DFT results

1. a-InGaZnO4 model prepared by cooling at 3 K/ps, O atom (bonded to 1 In, 1 Ga and 2 Zn at 1.94 to 2.18 Å), undefected host, quenched structure no. 4: LAK on r2SCAN geometries (remark: such values missed their lab check; a learned potential made the glass) oxygen-17 quadrupolar coupling C_Q 3.25 MHz